Crystal  System  Functional  Remark  Result
gaseous MoF2(NH2)  name: amidodifluoromolybdenum  PBE0-D3(BJ)//ωB97X-D3(BJ)  not checked against measurements  IP_vert 8.89 eV; adiabatic ionisation potential (AIP) 8.38 eV; vertical electron affinity (VEA) 0.57 eV
normal spinel magnesium aluminate  sodium in an interstitial position  DD-RSH-CAM + a hydrogenic model with r2SCAN's band mass  a lower state may be missing; the host's gap may be too wide; this method missed its lab check  (+/0) CTL above the VBM 9.15 eV; (+/0) CTL below the CBM 0.08 eV
ZrO₂:Si (Pca2₁, Si on 6.25% of cation sites)  (111) film, ε_xx = ε_yy = -2%, single SQS cell (Zr₃₀Si₂O₆₄)  r2SCAN+rVV10  the polar phase is strongly distorted  average Z*_Born(Si) 4.23 e; average Z*_Born(Zr) 5.35 e; average Z*_Born(O) -2.64 e
gas-phase dissociative ionization e⁻ + ZrCp(NMe2)3 → Zr(NMe2)3⁺ + Cp + 2 e⁻  -  B2GP-PLYP-D3(BJ)//ωB97X-D3(BJ)  not checked against measurements  thermodynamic threshold energy at 0 K 9.38 eV
gas-phase electron-impact dissociative ionization e + In(OH)₃ → In(OH)₂⁺ + OH + 2e  -  ωB97M-V//ωB97X-D3(BJ)  not checked against measurements  thermodynamic threshold energy at 0 K 11.21 eV
amorphous InGaZnO4 of low density (5.24 g/cm³)  In atom (bonded to 6 O; 3.52 Å from the defect) at an O vacancy (charge 0; the missing O was bonded to 1 In, 1 Ga and 1 Zn; nearest metals Ga at 1.4 Å, Zn at 1.8 Å, In at 2.2 Å, Zn at 3.0 Å and In at 3.5 Å)  r2SCAN  such values missed their lab check, which had only other elements; a learned potential made the glass; the sign means little, as η is near 1  C_Q (e²qQ/h) of ¹¹⁵In 186 MHz; EFG asymmetry parameter η 0.97
BCl₃/monoclinic HfO₂(001) adsorption system, bare surface  molecularly adsorbed at 0.95 per nm²  r2SCAN+rVV10  the surface is metastable, as it has a lower form; at best metastable, as a reacted form is lower in r2SCAN+rVV10; a bond of the surface opens  total Bader charge summed over the adsorbate atoms, net of nuclear charge 0.08 e; ΔE_vac on adsorption 0.34 eV
amorphous Al₂O₃ capacitor with TiN(001) electrodes  Al atom (bonded to 6 O at 1.87 to 2.19 Å; 3.9 Å into the amorphous Al2O3 from the electrode's outer plane) in a stack  r2SCAN ΔSCF  atoms' shifts narrowly missed their lab check; one small model of the interface; the stack has a lower, rebuilt form; the oxide's binding energies are probably too high  E_B(Al 2p) relative to E_F, calibrated to one measured peak 76.19 eV
the aqueous half-reaction [Sb(OH)5(H2O)] + 2 H⁺ + 2 e⁻ ⇌ [Sb(OH)3] + 3 H2O  -  ωB97M-V/SMD//B3LYP-D4 with 12 explicit outer waters plus a DLPNO-CCSD(T) correction found without them  the method's mean absolute error on like measurements is 0.09 V  standard reduction potential vs. SHE 0.56 V
amorphous In-Ga-Zn oxide (In:Ga:Zn = 5:1:6)  Zn atom (bonded to 4 O; 2.63 Å from the defect) at interstitial H (charge +1; as a hydroxyl; nearest metals Zn at 2.3 Å, In at 2.4 Å, In at 2.5 Å, Zn at 2.6 Å and In at 3.0 Å)  r2SCAN  such values missed their lab check; a learned potential made the glass  ⁶⁷Zn quadrupole coupling constant (C_Q) 26.9 MHz; EFG asymmetry parameter η 0.89
e⁻ + CH₂ClCH₂Cl → [CH₂Cl]⁻ + CH₂Cl (DEA, gas phase)  parent molecule: 1,2-dichloroethane  r2SCAN-D4//ωB97X-D3(BJ)  not checked against measurements  thermodynamic threshold energy at 0 K 2.84 eV
polar orthorhombic (Pca21) Hf₀.₅Zr₀.₅O₂ with Ba on 3.12% of the cation sites and compensating vacancies on 1.56% of the O sites  Zr₁₆Hf₁₅BaO₆₃ SQS (one configuration), (111) film, in-plane strain -3% biaxial, single domain, long axis labelled 1, polarization axis labelled 3 with its sense taken from the fluorite parent  r2SCAN+rVV10  not checked against measurements  e33 piezoelectric coefficient -2.62 C m⁻²; e31 piezoelectric coefficient -1.23 C m⁻²; e32 piezoelectric coefficient -2.25 C m⁻²; e15 piezoelectric coefficient -0.13 C m⁻²; e24 piezoelectric coefficient 0.70 C m⁻²